{"compound": "an O vacancy with added 2 H near the interface of orthorhombic HfO2(100) on amorphous SiO2", "system": "0.3 Å into the orthorhombic HfO2 from interface 1", "method": "DFT (r2SCAN)", "remark": "one site in one model; includes a wider rearrangement of the stack; not checked against measurements", "passivation energy referenced to molecular H2, negative when exothermic, with EF at mid-gap of orthorhombic HfO2 [eV]": -0.35}